Calculated properties

Formula & Space group & System & Theory & Net magnetic moment [μB per atom] \\
\hline
rhombohedral MnNbO$_3$ & R$\bar{3}$c & AFM, alternating (0001) planes & r2SCAN meta-GGA & 0.00 \\